Calculated properties

## tetragonal HfTaMoRu (space group P4mm, tetragonal)
DFT (r2SCAN) results
resistivity ρ at 300 K: 16.0 micro-ohm cm

## trigonal HfZrTiN3 (space group P-3m1, trigonal)
DFT (PBEsol) results
resistivity ρ at 300 K: 18.5 micro-ohm cm

## WIrGe (space group F-43m)
DFT (PBEsol) results
resistivity ρ at 300 K: 35.5 micro-ohm cm

## hexagonal Hf2Nb2Al3 (space group P6/mmm, hexagonal)
DFT (r2SCAN) results
resistivity ρ at 300 K: 51.0 micro-ohm cm

## tetragonal HfVSi (space group P4/nmm, tetragonal)
DFT (r2SCAN) results
resistivity ρ at 300 K: 15.2 micro-ohm cm

## orthorhombic ZrWN (space group Imma, orthorhombic)
DFT (PBEsol) results
resistivity ρ at 300 K: 24.3 micro-ohm cm

## orthorhombic TaWMo2As4 (space group Pmm2, orthorhombic)
DFT (PBEsol) results
resistivity ρ at 300 K: 25.4 micro-ohm cm

## tetragonal Nb2TaMo2 (space group I4/mmm, tetragonal)
DFT (r2SCAN) results
resistivity ρ at 300 K: 8.4 micro-ohm cm

## A15 Mo3Pt (space group Pm-3n)
DFT (PBEsol) results
remark: doubtful
resistivity ρ at 300 K: 73.9 micro-ohm cm

## trigonal TaCo2P2 (space group P-3m1, trigonal)
DFT (r2SCAN) results
resistivity ρ at 300 K: 20.7 micro-ohm cm

## tetragonal YNb2Ru3 (space group P4/mmm, tetragonal)
DFT (PBEsol) results
resistivity ρ at 300 K: 66.8 micro-ohm cm

## NbTi2InB (space group P4/mmm), on the lattice of HfTi2InB
DFT (r2SCAN) results
resistivity ρ at 300 K: 82.6 micro-ohm cm

## orthorhombic Ta3NbW2Cu2 (space group Pmm2, orthorhombic)
DFT (r2SCAN) results
resistivity ρ at 300 K: 35.9 micro-ohm cm

## Nb4V2C3 (space group P31m)
DFT (r2SCAN) results
resistivity ρ at 300 K: 30.3 micro-ohm cm

## hexagonal LaSi2 (space group P6/mmm, hexagonal)
DFT (r2SCAN) results
remark: doubtful
resistivity ρ at 300 K: 35.8 micro-ohm cm
measured: LaSi2 (tetragonal, ThSi2 type, I41/amd): resistivity = 273 μΩ cm

## tetragonal PtAuAgZn (space group P4mm, tetragonal)
DFT (PBEsol) results
resistivity ρ at 300 K: 3.8 micro-ohm cm

## trigonal CoPt2Si6 (space group P-3m1, trigonal)
DFT (PBEsol) results
resistivity ρ at 300 K: 13.5 micro-ohm cm

## Ni2As (space group Immm)
DFT (PBEsol) results
resistivity ρ at 300 K: 12.2 micro-ohm cm

## hexagonal NbNiCuAl (space group P63mc, hexagonal), cell parameters taken from ZrNiCuAl
DFT (r2SCAN) results
resistivity ρ at 300 K: 140.3 micro-ohm cm

## monoclinic Nb2W2CN3 (space group Pm, monoclinic)
DFT (r2SCAN) results
resistivity ρ at 300 K: 19.4 micro-ohm cm

## orthorhombic Nb6WAl (space group Cmmm, orthorhombic)
DFT (r2SCAN) results
resistivity ρ at 300 K: 31.4 micro-ohm cm

## tetragonal BaGa3Al (space group I4mm, tetragonal)
DFT (r2SCAN) results
resistivity ρ at 300 K: 23.2 micro-ohm cm

## Sc3ZnAl3Si2 (space group P-62m)
DFT (PBEsol) results
resistivity ρ at 300 K: 40.5 micro-ohm cm

## SrMgAg2Ga2 (space group P-3m1)
DFT (r2SCAN) results
resistivity ρ at 300 K: 15.6 micro-ohm cm